Q: What does r2SCAN give for a neutral In-on-Pd antisite in ErPd2In (Fm-3m) (32-atom cell) (remark: doubtful)?
A: The density of states within about 0.4 eV of the Fermi level is 1.280 states/eV per atom and the net spin moment of the cell is 23.94 μB.

Task: estimate the r2SCAN+rVV10 result for BaSi2 (P6/mmm, #191).
Answer: density of states within about 0.4 eV of the Fermi level 0.518 states/eV per atom

Task: estimate the HISS result for a neutral Pd-on-Ca antisite (10-fold site) in Ca3Pd2 (R-3) (30-atom cell).
Answer: density of states within about 0.4 eV of the Fermi level 0.356 states/eV per atom

Task: estimate the r2SCAN-L result for BiCuPd6 (P4/mmm, #123).
Answer: density of states within about 0.4 eV of the Fermi level 0.884 states/eV per atom

Task: estimate the HSE06 result for Y at the Pd position in delafossite CoPdO2 (1-in-7 replacement).
Answer: density of states within about 0.4 eV of the Fermi level 0.138 states/eV per atom

Q: What does HISS give for a neutral Mg-site vacancy in Pt9Mg2Ca (R-3m, #166) (36-atom host supercell)?
A: The density of states within about 0.4 eV of the Fermi level is 0.433 states/eV per atom.

Q: What does r2SCAN+D3(BJ)-ATM give for Pd4PtMg (Cmmm, #65)?
A: The density of states within about 0.4 eV of the Fermi level is 0.858 states/eV per atom.

Task: estimate the PBEsol result for a neutral Mg-on-Zr antisite defect (6-fold site) in Zr3MgC2 (P63/mmc, #194) (36-atom host supercell).
Answer: density of states within about 0.4 eV of the Fermi level 0.585 states/eV per atom

Q: What does HISS give for a neutral Pd-on-Nb antisite defect in ZnPd9Nb2 (P4/mmm, #123) (24-atom host supercell) (remark: doubtful: the average over energy may be far from the value at the Fermi level itself, and can even change the other way)?
A: The density of states within about 0.4 eV of the Fermi level is 0.311 states/eV per atom.

Task: estimate the r2SCAN+SOC result for S at the Se position (site 3 of 3) in Ti5Se8 (C2/m, #12) (1-in-16 replacement).
Answer: density of states within about 0.4 eV of the Fermi level 0.648 states/eV per atom

Task: estimate the PBEsol result for Mn substituting for Co (site 2 of 4) in Co4PtNi3 (R3m) (25% Mn).
Answer: density of states within about 0.4 eV of the Fermi level 1.369 states/eV per atom, spin polarisation near the Fermi level -37.21 %, net spin moment of the cell 6.572 μB and largest spin moment on one atom 1.734 μB

Task: estimate the HSE12s result for Li substituting for Mg (9-fold site) in Mg4La3Sc (P4/mmm) (25% Li).
Answer: density of states within about 0.4 eV of the Fermi level 0.867 states/eV per atom

Task: estimate the r2SCAN+rVV10+SOC result for Pb at the In position in Al2InC (P63/mmc, #194) (1-in-8 replacement).
Answer: density of states within about 0.4 eV of the Fermi level 0.146 states/eV per atom

Q: What does r2SCAN give for Li at the Pd position (next to 3 In and 9 Pd) in InCuPd2 (P3m1, #156) (5.56% Li doping)?
A: The density of states within about 0.4 eV of the Fermi level is 0.467 states/eV per atom.

Q: What does PBEsol give for a neutral Ta-site vacancy in Mo2Ta (P-3m1, #164) (36-atom host supercell)?
A: The density of states within about 0.4 eV of the Fermi level is 0.642 states/eV per atom.

Q: What does r2SCAN give for vanadium at the Mn position (5-fold site) in eta-Mn3N2 (16.7% V doping) (remark: not the ground state; doubtful)?
A: The density of states within about 0.4 eV of the Fermi level is 0.482 states/eV per atom, the spin polarisation near the Fermi level is -24.69 %, the net spin moment of the cell is 16.09 μB and the largest spin moment on one atom is 3.408 μB.

Task: estimate the HSE12 result for Ni at the Al position (site 2 of 7) in Al11Hf5 (P4mm, #99) (1-in-22 replacement).
Answer: density of states within about 0.4 eV of the Fermi level 0.274 states/eV per atom

Task: estimate the HSE06 result for Pt at the Al position (site 2 of 2) in D022 Al3Ta (1-in-27 replacement).
Answer: density of states within about 0.4 eV of the Fermi level 0.222 states/eV per atom

Task: estimate the r2SCAN-L result for Hf substituting for Ta (site 1 of 2) in TiTaC (R3m) (1 in 8).
Answer: density of states within about 0.4 eV of the Fermi level 0.639 states/eV per atom

Task: estimate the PBEsol result for Au at the Pd position in Al3Pd2PtZr3 (P31m, #157) (1-in-6 replacement).
Answer: density of states within about 0.4 eV of the Fermi level 0.653 states/eV per atom

Task: estimate the r2SCAN result for TaAlCo4 (F-43m).
Answer: density of states within about 0.4 eV of the Fermi level 1.203 states/eV per atom

Q: What does r2SCAN+SOC give for Ta at the Sc position (3-fold site) in Sc4P3Te (P63/mmc, #194) (3.12% Ta doping)?
A: The density of states within about 0.4 eV of the Fermi level is 0.301 states/eV per atom.

Task: estimate the BEEF-vdW result for Sn substituting for Nb (3-fold site) in Nb2CuCS2 (P3m1) (1 in 8).
Answer: density of states within about 0.4 eV of the Fermi level 0.268 states/eV per atom

Task: estimate the vdW-DF result for CoCu2In3 (C2/m).
Answer: density of states within about 0.4 eV of the Fermi level 0.417 states/eV per atom